Relaxed structures from a DFT study of amorphous Ru72Mo18N10; melt-quenched

They can include metastable forms, forms that only their symmetry keeps from distorting, and reference structures, such as a clean host or a free molecule. Many lattices were held, and may come from another functional. Learned potentials proposed many of the starting structures, and made any amorphous part.

A cell of the glass (25 Mo, 14 N and 101 Ru atoms), relaxed in PBEsol with its volume free:
140
Lattice="12.3193 0 0 0 12.3193 0 0 0 12.3193" pbc="T T T"
Ru 3.333 8.116 0.021
Ru 11.223 0.829 0.342
Ru 8.265 9.73 0.26
Mo 3.986 10.652 0.325
Mo 5.264 4.799 0.386
Ru 9.777 7.833 0.377
Ru 7.645 3.994 0.47
Ru 3.215 2.952 0.64
Ru 11.703 6.125 0.583
Ru 6.676 12.131 0.672
Ru 4.251 0.801 0.807
Ru 10.901 10.427 0.764
Ru 8.59 1.522 0.855
Ru 10.675 3.593 0.89
Ru 2.927 5.69 0.861
Ru 7.389 6.612 0.949
Ru 0.906 4.195 0.979
Mo 1.69 0.166 1.106
N 4.948 8.303 1.241
Ru 1.128 10.183 1.466
Ru 6.188 2.337 1.809
Ru 1.547 7.62 1.761
Mo 6.301 9.726 1.9
Ru 0.366 2.107 1.965
Mo 9.604 5.683 2.135
Mo 9.134 11.488 2.145
Mo 11.471 8.343 2.279
Ru 4.979 6.75 2.449
Mo 3.526 9.176 2.519
Ru 10.405 1.424 2.746
Ru 8.711 3.278 2.696
Ru 4.179 4.08 2.667
Ru 8.858 8.535 2.672
Ru 4.965 11.625 2.687
Ru 6.663 4.851 2.782
Ru 2.752 1.664 2.952
Mo 0.164 5.773 3.024
N 7.924 10.222 3.022
Ru 11.76 11.509 3.004
Ru 7.443 0.805 3.301
Ru 11.129 3.748 3.472
Ru 2.708 6.058 3.475
Ru 2.382 11.508 3.52
Ru 7.191 7.168 3.649
N 2.09 8.053 3.672
Ru 1.644 3.753 3.856
Ru 5.056 1.68 4.01
Ru 0.656 9.556 4.032
Ru 0.466 1.16 4.323
Ru 10.647 7.073 4.285
Ru 5.378 8.905 4.292
Ru 10.375 9.712 4.329
Ru 8.944 5.251 4.596
Ru 9.559 12.228 4.724
Ru 7.28 3.213 4.771
Mo 7.232 10.448 4.847
N 8.156 1.388 5.087
Mo 4.436 4.139 5.103
Ru 4.511 6.694 5.138
Ru 2.977 9.331 5.099
Ru 4.57 11.398 5.116
Ru 0.971 7.208 5.197
Ru 9.851 2.545 5.315
Ru 2.947 1.405 5.536
Ru 12.14 4.937 5.454
N 5.657 2.67 5.695
Ru 6.702 5.658 5.693
Ru 11.951 11.319 5.709
N 11.668 1.849 5.833
Ru 8.522 7.73 5.858
Ru 2.419 5.14 6.066
Mo 2.117 11.558 6.182
Ru 0.977 2.848 6.346
N 6.278 11.658 6.274
Mo 11.237 8.518 6.377
N 7.664 9.374 6.477
Ru 7.968 0.33 6.75
Mo 5.232 1.006 6.67
N 12.086 6.512 6.663
Ru 10.152 6.027 6.792
Ru 5.96 8.134 6.778
Mo 9.433 10.511 6.765
Ru 1.069 9.357 6.93
Ru 8.527 4.067 6.97
Ru 3.069 7.605 6.954
Ru 10.669 0.757 7.135
Mo 6.167 3.713 7.44
Ru 3.891 10.031 7.395
N 1.813 4.111 7.65
Ru 10.875 3.308 7.657
Ru 4.943 5.879 7.676
Mo 3.354 2.907 7.867
Ru 0.886 0.679 8.14
Ru 7.674 6.328 8.108
N 1.473 7.731 8.161
N 5.655 9.519 8.269
Ru 6.085 11.539 8.339
Ru 9.83 8.047 8.39
Ru 11.537 10.906 8.397
Ru 3.604 0.326 8.466
Mo 8.738 2.011 8.49
Ru 0.094 6.342 8.572
Ru 7.71 9.411 8.556
Ru 2.623 5.537 8.837
Ru 1.941 10.769 8.898
N 11.788 4.485 8.991
Ru 5.825 1.821 9.065
Ru 0.889 3.097 9.123
Ru 8.993 11.738 9.077
Mo 9.715 5.038 9.238
Ru 5.634 7.722 9.287
Ru 0.172 8.795 9.428
Ru 2.903 8.131 9.463
Mo 11.149 1.115 9.768
Ru 4.86 4.201 9.782
Ru 7.449 3.721 9.923
Mo 4.509 10.086 10.017
N 0.779 0.58 10.149
Ru 3.508 2.137 10.32
Ru 10.953 7.002 10.479
Mo 10.18 9.626 10.477
Mo 8.16 7.851 10.597
Ru 7.15 10.766 10.636
Ru 7.654 1.127 10.688
Ru 5.172 0.021 10.82
Ru 6.684 5.911 10.829
Ru 4.147 6.369 10.812
Ru 9.646 2.72 11.048
Ru 11.858 4.411 11.021
Ru 1.422 6.652 11.046
Mo 2.297 4.263 11.082
Mo 12.226 11.21 11.061
Ru 2.541 12.249 11.069
Ru 1.997 9.786 11.221
Ru 0.991 2.028 11.528
Ru 9.302 11.841 11.637
Ru 5.682 2.524 11.661
Ru 9.352 5.469 11.748
Ru 5.889 8.614 11.801
Ru 12.28 8.51 12.102

A cell of the glass (25 Mo, 14 N and 101 Ru atoms), relaxed in PBEsol with its volume free:
140
Lattice="12.3327 0 0 0 12.3327 0 0 0 12.3327" pbc="T T T"
Ru 2.106 2.19 0.1
Ru 10.107 9.197 0.2
Ru 0.252 9.247 0.287
Ru 11.996 2.789 0.512
Ru 2.962 4.932 0.635
Ru 6.819 7.012 0.744
Ru 0.596 5.541 0.947
Ru 7.28 9.681 0.917
Mo 2.944 7.618 0.953
Ru 3.219 0.12 1.169
Ru 11.309 11.553 1.19
Ru 4.255 2.874 1.444
Ru 7.006 0.005 1.477
Mo 9.495 1.159 1.542
Ru 7.317 2.606 1.477
Ru 10.95 7.06 1.508
Ru 8.277 5.022 1.639
N 3.03 9.683 1.683
Ru 10.692 4.524 1.756
Ru 5.227 5.35 1.798
Ru 0.875 0.957 1.982
Mo 4.953 10.354 2.035
Ru 1.368 10.754 2.128
Ru 8.783 8.11 2.204
Mo 1.727 3.468 2.328
Ru 0.809 7.707 2.504
Ru 5.033 7.758 2.563
Ru 11.117 9.424 2.579
Ru 8.804 10.74 2.747
Ru 5.641 1.663 3.174
Ru 2.969 6.28 3.205
Ru 11.789 2.696 3.317
N 10.127 1.509 3.413
Ru 6.658 4.006 3.389
Ru 7.1 6.55 3.418
Ru 3.081 1.531 3.467
Ru 9.162 3.27 3.481
Ru 2.94 9.028 3.518
Ru 6.852 9.228 3.511
Mo 0.175 5.431 3.571
Mo 11.143 12.076 3.633
Ru 9.815 5.886 3.733
Ru 6.458 11.707 3.777
Ru 4.132 3.843 3.862
N 2.1 4.609 4.038
Ru 2.881 11.454 4.192
Ru 8.612 0.671 4.319
Ru 0.575 10.03 4.405
Ru 11.408 7.741 4.529
Ru 0.926 0.657 4.66
Ru 8.821 8.005 4.793
Ru 1.509 7.472 4.99
Ru 4.869 10.101 4.97
Ru 10.364 10.007 5.073
Mo 1.016 3.296 5.194
Ru 4.115 7.544 5.296
Ru 4.908 0.414 5.359
Ru 10.787 4.101 5.385
Mo 8.148 4.627 5.428
Ru 5.876 2.768 5.5
Mo 5.545 5.473 5.486
N 7.373 6.531 5.502
Ru 7.851 10.573 5.509
Ru 2.915 5.177 5.793
Ru 3.247 2.3 6.046
Mo 6.541 8.29 6.142
Ru 0.297 5.633 6.442
Ru 10.098 6.411 6.356
Ru 7.399 0.716 6.537
Mo 9.652 2.093 6.501
Ru 1.963 9.635 6.451
Mo 0.005 11.369 6.506
Ru 9.728 11.905 6.569
N 11.306 0.899 6.689
Mo 2.861 12.034 6.79
Mo 11.799 8.438 7.004
Ru 0.94 1.398 7.197
Ru 5.765 11.207 7.242
Ru 8.947 8.555 7.392
Ru 4.387 9.086 7.361
Ru 7.079 3.531 7.543
Ru 4.549 4.005 7.475
Mo 2.472 7.216 7.472
Ru 11.736 3.323 7.56
Ru 5.312 1.472 7.654
Ru 7.584 6.231 7.671
Ru 1.86 3.939 7.793
Ru 4.966 6.626 7.782
Ru 9.491 4.33 7.921
N 1.2 8.658 8.023
N 3.999 10.944 7.993
Ru 8.046 10.834 8.095
N 1.319 5.788 8.238
Ru 10.84 10.389 8.439
N 11.363 7.315 8.637
Ru 10.947 0.872 8.666
Ru 2.989 1.822 8.651
Ru 6.556 8.641 8.681
Ru 8.567 2.103 8.978
Mo 11.846 5.378 9.012
Ru 1.134 11.818 9.084
Ru 9.547 6.739 9.242
Ru 3.383 5.426 9.374
Ru 5.917 4.98 9.485
Ru 6.478 0.008 9.619
N 4.833 1.222 9.593
Ru 3.977 7.901 9.812
Ru 4.567 10.389 9.752
Mo 1.442 9.295 9.89
Ru 9.068 12.054 9.904
Ru 6.237 2.563 9.991
Ru 10.683 3.181 10.001
Mo 9.087 9.151 10.004
N 2.644 10.943 10.132
Mo 0.548 1.704 10.17
Ru 8.46 4.641 10.247
N 2.378 2.558 10.432
Ru 11.426 8.262 10.393
Ru 6.938 7.055 10.489
Ru 7.052 10.154 10.711
Mo 3.405 0.369 10.849
Mo 11.334 10.881 10.811
Ru 1.186 4.206 10.935
N 0.248 5.972 10.878
Mo 3.995 3.538 11.09
Ru 2.109 6.649 11.15
Ru 8.009 1.413 11.439
Ru 4.722 6.165 11.539
Ru 10.758 0.976 11.563
Mo 10.809 5.448 11.65
N 1.844 8.528 11.731
Ru 9.022 7.107 11.843
Mo 6.651 4.336 12.049
Ru 5.228 8.674 12.043
Ru 0.952 12.145 12.012
Mo 3.079 10.222 12.054
Ru 5.374 11.446 12.055
Ru 5.547 1.545 12.203
Ru 9.431 3.285 12.25
Ru 8.928 11.415 12.319

A cell of the glass (25 Mo, 14 N and 101 Ru atoms), relaxed in PBEsol with its volume free:
140
Lattice="12.3196 0 0 0 12.3196 0 0 0 12.3196" pbc="T T T"
Ru 8.14 7.866 0.006
Ru 12.203 5.833 0.117
N 11.91 8.892 0.344
Ru 0.911 12.002 0.309
Mo 8.976 11.505 0.422
Ru 6.341 12.202 0.524
Ru 8.686 1.649 0.844
Mo 3.507 12.136 0.828
Ru 5.774 7.564 0.891
Ru 3.184 8.215 0.927
Mo 5.17 4.596 0.991
Ru 11.196 10.591 1.055
Ru 11.261 1.129 1.224
Mo 0.561 3.516 1.21
Ru 2.262 5.878 1.309
Ru 9.951 6.293 1.341
Ru 7.125 9.855 1.441
Ru 7.553 5.884 1.612
Ru 10.213 3.621 1.668
Ru 0.413 7.807 1.762
Mo 9.43 8.868 1.802
Mo 1.94 1.511 1.901
Ru 5.263 1.879 1.922
Ru 7.353 3.417 1.959
Ru 2.039 10.266 2.231
Ru 3.23 3.582 2.34
Ru 4.842 9.223 2.547
Ru 11.975 5.523 2.662
Ru 7.271 0.496 2.765
Ru 4.937 11.792 2.815
N 10.482 0.741 3
N 4.922 4.75 3.03
Ru 9.369 11.303 3.075
Ru 12.208 11.992 3.078
Mo 7.094 7.874 3.207
Ru 4.532 6.633 3.302
Ru 2.48 8.048 3.409
Ru 11.408 9.496 3.427
N 0.524 3.873 3.455
Ru 9.109 2.095 3.663
Mo 11.71 2.236 3.779
Mo 9.375 4.766 3.758
Mo 10.234 7.225 3.756
Ru 2.374 12.272 3.761
Mo 2.039 5.288 3.903
Ru 6.944 10.509 3.865
Ru 6.667 5.061 3.965
Ru 6.569 2.386 4.266
Ru 4.158 1.568 4.36
Ru 0.385 7.286 4.409
Ru 1.966 2.687 4.518
Ru 3.704 10.112 4.536
Ru 9.124 9.25 4.634
Ru 1.155 10.173 4.677
N 8.216 3.562 4.893
Mo 4.382 4.117 4.954
Ru 11.945 4.729 5.141
Ru 7.867 0.24 5.266
Ru 7.892 6.873 5.316
Mo 5.461 8.401 5.307
Ru 10.956 11.142 5.339
Mo 5.373 11.923 5.366
Mo 0.581 0.468 5.622
Ru 3.22 6.714 5.664
Ru 10.294 1.472 6.038
Ru 11.419 8.758 6.05
N 9.486 12.022 6.141
Ru 10.197 6.337 6.171
Ru 7.261 10.061 6.28
Ru 2.742 11.757 6.316
Mo 2.3 8.92 6.404
Ru 9.556 3.799 6.508
Mo 6.946 4.025 6.468
Ru 5.567 6.162 6.506
Ru 5.532 1.903 6.592
Ru 0.252 2.639 6.55
Ru 2.208 4.482 6.555
Ru 0.757 6.719 6.828
Mo 2.908 2.065 6.868
Ru 8.974 8.474 7.149
Ru 4.792 10.208 7.116
Ru 0.419 10.66 7.342
Ru 11.519 4.783 7.696
Ru 6.622 12.155 7.701
Mo 8.047 6.152 7.832
N 11.845 7.944 7.847
Ru 8.21 2.012 7.925
Ru 4.608 3.965 7.882
Ru 10.284 11.976 7.927
Ru 3.966 7.882 7.998
Ru 6.47 8.407 8.04
N 1.148 5.157 8.216
Ru 4.137 0.282 8.319
Ru 1.381 0.578 8.451
Ru 10.821 2.302 8.455
N 8.415 0.046 8.555
Ru 10.838 9.502 8.648
Ru 2.616 10.549 8.588
Ru 10.434 6.905 8.732
Ru 8.218 10.304 8.811
Ru 1.122 3.229 8.891
Ru 1.081 8.444 8.954
Ru 5.549 6.111 9.091
Ru 5.882 1.961 9.202
Ru 7.096 4.101 9.186
Ru 9.536 4.428 9.155
Mo 2.92 5.446 9.209
N 2.703 7.476 9.419
N 0.103 1.597 9.553
Ru 5.444 10.562 9.572
Ru 3.341 2.257 9.687
N 10.765 11.263 9.822
Ru 8.297 7.949 9.856
Mo 12.299 5.563 10.003
Ru 0.365 10.805 10.066
Mo 7.413 0.159 10.331
Ru 8.782 2.393 10.474
Ru 4.864 4.056 10.515
Ru 3.326 9.079 10.478
Mo 5.684 8.159 10.593
Ru 2.603 11.957 10.695
Ru 4.893 0.447 10.9
Mo 11.219 0.646 10.898
Ru 11.658 8.113 10.884
Ru 9.828 9.888 10.963
Ru 9.777 6.217 11.078
Ru 1.78 7.009 11.219
Ru 7.292 10.042 11.215
Ru 1.401 1.896 11.347
Ru 10.957 3.771 11.27
Ru 6.962 5.841 11.262
N 9.192 0.673 11.362
Ru 2.226 4.409 11.472
Ru 4.214 6.247 11.605
Ru 6.413 2.49 11.952
N 11.934 2.347 12.122
Ru 8.573 4.149 12.104
Mo 1.399 9.607 12.146
Ru 3.77 2.476 12.301
Ru 4.892 10.084 12.295

A cell of the glass (25 Mo, 14 N and 101 Ru atoms), relaxed in PBEsol with its volume free:
140
Lattice="12.3185 0 0 0 12.3185 0 0 0 12.3185" pbc="T T T"
Ru 8.091 7.891 0.002
Ru 4.844 10.067 0.018
Ru 12.3 5.811 0.108
Ru 0.961 11.969 0.298
N 11.847 8.861 0.382
Mo 8.952 11.523 0.412
Ru 6.281 12.231 0.488
Ru 8.701 1.666 0.829
Mo 3.49 12.278 0.837
Ru 5.739 7.537 0.909
Mo 5.207 4.653 1.029
Ru 3.13 8.187 0.96
Ru 11.212 10.622 1.035
Ru 11.301 1.131 1.209
Mo 0.562 3.47 1.155
Ru 9.968 6.082 1.196
Ru 2.264 5.873 1.315
Ru 7.07 9.896 1.455
Ru 10.212 3.572 1.721
Ru 7.576 5.913 1.704
Mo 9.42 8.91 1.682
Ru 0.408 7.778 1.789
Ru 5.285 1.915 1.932
Mo 1.928 1.563 1.962
Ru 7.385 3.427 1.995
Ru 2.034 10.259 2.254
Ru 3.238 3.638 2.375
Ru 11.945 5.473 2.637
Ru 4.783 9.19 2.571
Ru 7.265 0.46 2.728
Ru 4.924 11.747 2.775
N 10.477 0.718 2.959
N 4.961 4.76 3.078
Ru 9.368 11.286 3.057
Ru 12.227 11.969 3.057
Mo 7.038 7.879 3.201
N 0.532 3.829 3.398
Ru 4.537 6.622 3.423
Mo 10.029 7.185 3.45
Ru 11.39 9.5 3.407
Ru 2.429 8.024 3.471
Ru 9.104 2.047 3.652
Mo 11.704 2.203 3.763
Ru 2.358 12.265 3.791
Mo 9.478 4.703 3.923
Mo 1.998 5.315 3.941
Ru 6.97 10.495 3.87
Ru 6.705 4.998 4.036
Ru 4.131 1.58 4.319
Ru 6.568 2.325 4.272
Ru 0.173 7.277 4.35
Ru 1.95 2.717 4.536
Ru 9.155 9.208 4.616
Ru 3.676 10.121 4.555
Ru 1.126 10.172 4.674
N 8.177 3.517 4.914
Mo 4.381 4.114 4.985
Ru 11.925 4.649 5.111
Ru 7.885 0.21 5.239
Ru 7.937 6.866 5.282
Mo 5.485 8.433 5.332
Ru 10.947 11.182 5.294
Mo 5.381 11.955 5.313
Mo 0.574 0.486 5.653
Ru 3.227 6.718 5.707
Ru 10.307 6.397 6.035
Ru 10.283 1.483 6.059
Ru 11.421 8.834 6.051
N 9.488 12.02 6.162
Ru 7.273 10.09 6.278
Mo 2.255 8.921 6.412
Ru 2.737 11.788 6.361
Ru 9.579 3.809 6.54
Mo 6.965 3.986 6.51
Ru 5.613 6.177 6.484
Ru 5.485 1.91 6.596
Ru 0.243 2.629 6.575
Ru 2.203 4.493 6.605
Ru 0.707 6.738 6.733
Mo 2.913 2.072 6.886
Ru 8.968 8.507 7.13
Ru 4.811 10.254 7.104
Ru 0.411 10.719 7.356
Ru 11.524 4.833 7.657
Ru 6.609 12.173 7.687
Mo 8.081 6.163 7.781
N 11.846 7.961 7.82
Ru 4.635 4.014 7.881
Ru 4.009 7.896 7.95
Ru 10.258 12.004 7.948
Ru 8.242 2.028 7.979
Ru 6.482 8.45 8.044
N 1.133 5.192 8.22
Ru 4.152 0.306 8.37
Ru 10.853 2.31 8.499
Ru 2.64 10.415 8.531
N 8.381 0.062 8.569
Ru 1.489 0.524 8.581
Ru 10.432 6.925 8.682
Ru 10.841 9.525 8.657
Ru 8.208 10.326 8.823
Ru 1.118 3.236 8.888
Ru 1.049 8.427 8.957
Ru 5.604 6.155 9.085
Ru 5.876 2.024 9.174
Ru 7.142 4.145 9.214
Ru 9.583 4.454 9.175
Mo 2.931 5.416 9.18
N 2.673 7.432 9.305
N 0.143 1.557 9.552
Ru 5.376 10.605 9.606
Ru 3.373 2.375 9.658
Ru 8.293 7.965 9.836
N 10.736 11.253 9.822
Mo 12.253 5.54 9.993
Ru 0.376 10.83 10.078
Mo 7.359 0.213 10.333
Ru 8.793 2.431 10.508
Ru 4.918 4.123 10.531
Ru 3.392 8.898 10.492
Mo 5.743 8.175 10.628
Ru 2.852 11.449 10.808
Ru 4.826 0.588 10.873
Mo 11.229 0.633 10.899
Ru 11.634 8.117 10.895
Ru 9.738 6.286 11.046
Ru 9.797 9.892 10.961
Ru 1.765 6.984 11.144
Ru 7.255 10.105 11.235
N 9.182 0.686 11.341
Ru 1.488 1.758 11.281
Ru 10.966 3.767 11.319
Ru 6.909 5.82 11.346
Ru 2.199 4.405 11.437
Ru 4.176 6.278 11.581
N 12.011 2.296 12.037
Ru 6.432 2.552 11.965
Ru 8.586 4.196 12.138
Mo 1.361 9.544 12.154
Ru 3.774 2.552 12.306
